DFT results

O3-sodium cobalt oxide / r²SCAN+U / crystallographic density D_x: 5.08 g/cc / ΔE vs. competing phases: -68 meV/atom
CsSmCdSe3 (Cmcm) / r²SCAN+rVV10 / crystallographic density D_x: 5.50 g/cc / ΔE vs. competing phases: -10 meV/atom [measured: density 5.529 g/cm³ (orthorhombic, 153 K, calculated from X-ray cell)]